compound	space group	system	functional	remark	result	experiment
Cd2Ge2Sr	I4/mmm, tetragonal	-	DFT-r2SCAN	-	average DOS within approximately ±0.4 eV of the Fermi level 0.328 states/eV per atom	-
(010)-oriented Lu2MgO6Ti surface	P2_1/c, monoclinic	film 5.5 angstroms in thickness	DFT-r2SCAN	-	conduction band minimum below the vacuum level 2.29 eV	-
ordered Sc0.8Ga0.2N	Immm, orthorhombic	-	MACE-MPA-0+D3(BJ) (machine-learned potential)	-	bulk elastic modulus 214 GPa	-
Ag4CuIn	Cm, monoclinic	neutral In vacancy (13-fold site), supercell size: 36 atoms	HSE12	-	average DOS within approximately ±0.4 eV of the Fermi level 0.225 states/eV per atom	-
Mg9LaY2	R-3m	-	DFT-r2SCAN	-	lattice parameter a 6.074 Å; unit-cell parameter c 29.48 Å	-
(101)-oriented Al3Ni2Rh surface	P4/mmm, tetragonal	film 13.8 angstroms in thickness	DFT-r2SCAN	-	average DOS within approximately ±0.2 eV of the Fermi level 0.425 states/eV per atom	-
Hf2Ir5Pt	Pbam, orthorhombic	neutral Ir vacancy (site 1 of 3), supercell size: 32 atoms	DFT-PBEsol	-	average DOS within approximately ±0.4 eV of the Fermi level 0.688 states/eV per atom	-
Ag3Pt	P-6m2, hexagonal	Mg substituting for Ag (next to 12 Ag), doped with 3.7% magnesium	DFT-HSE06	doubtful	average DOS within approximately ±0.4 eV of the Fermi level 0.252 states/eV per atom	-
GeHf2O8Sn	Pm, monoclinic	F substituting for O (site 5 of 8), substituted fraction x = 1/16	DFT-PBEsol	-	calculated max. energy gap near E_F 1.750 eV; calculated HOMO-LUMO gap 0.000 eV	-
BiGe2S2SbTe3	Cm, monoclinic	-	rev-vdW-DF2	-	calculated energy band gap 0.39 eV	-
rubidium hexaiodopalladate(IV) (Rb2PdI6)	I4/m, tetragonal	neutral I antisite on the Pd site, supercell size: 36 atoms	optB86b-vdW	doubtful	net spin magnetic moment per cell 0.001 μB; largest single-site spin moment (m_max) 0.000 μB	-
CuMg14Nb	P-6m2, hexagonal	neutral Mg vacancy (next to 10 Mg and 2 Nb), supercell size: 48 atoms	DFT-PBEsol	-	average DOS within approximately ±0.4 eV of the Fermi level 0.486 states/eV per atom	-
Mg3ZnO4	P-43m	P substituting for O, 1 in 16	r2SCAN+D3(BJ)	-	calculated max. energy gap near E_F 1.631 eV; calculated HOMO-LUMO gap 0.000 eV	-
ordered HfGa0.5Al1.5	R-3m, rhombohedral	Mn substituting for Hf, substituted fraction x = 1/8	DFT (LDA)	-	average DOS within approximately ±0.4 eV of the Fermi level 0.402 states/eV per atom; degree of spin polarisation around E_F -2.56 %; net spin magnetic moment per cell 2.68 μB; largest single-site spin moment (m_max) 2.942 μB	-
Ir4Ni	I4/m, tetragonal	-	DFT-r2SCAN	-	lattice parameter a 5.987 Å; unit-cell parameter c 3.781 Å; density ρ 20.28 g/cm^3; mean nearest-neighbour (NN) spacing 2.661 Å; shortest interatomic contact 2.658 Å	-
(001)-oriented alpha-PbCl2-type manganous fluoride surface	-	film 13.7 angstroms in thickness	vdW-DF2	not the ground state	largest single-site spin moment (m_max) 4.557 μB	-
wurtzite-stannite Cu2ZnGeS4	Pmn21	Sn substituting for Ge, 1 in 4	RS-DDH	-	calculated max. energy gap near E_F 1.508 eV; calculated HOMO-LUMO gap 1.508 eV	undoped Cu2ZnGeS4 (orthorhombic, Pmn21): band gap = 2.04 eV
Ba2Bi2Zn	C2/c, monoclinic	Hg substituting for Zn, substituted fraction x = 1/6	DFT-r2SCAN	-	calculated max. energy gap near E_F 0.270 eV; calculated HOMO-LUMO gap 0.270 eV	-
SrPb3Te4	Cmmm	neutral Sr vacancy, 32-atom cell, from the pure elements	DFT-PBEsol	-	energy of formation 5.02 eV	-
(110)-oriented PtTi surface	P4/mmm, tetragonal	film 5.9 angstroms in thickness	DFT-PBEsol	-	average DOS within approximately ±0.2 eV of the Fermi level 1.527 states/eV per atom	-
(100)-oriented AsCaFRu surface	P4/nmm, tetragonal	film 4.0 angstroms in thickness	DFT-HSE06	-	conduction band minimum below the vacuum level 3.68 eV	-
(010)-oriented GeN2Sr6 surface	C2/m, monoclinic	film 10.5 angstroms in thickness	r2SCAN+SOC	doubtful: it includes the strain energy of another functional's geometry	surface energy σ 0.45 J m-2	-
(100)-oriented GaNi2Y2 surface	Immm, orthorhombic	film 8.3 angstroms in thickness	DFT (LDA)	-	work function 3.75 eV	-
Al5As6GaIn2Sb2	Fmm2, orthorhombic	-	DFT-PBEsol	-	volume 25.6 Å3/atom	-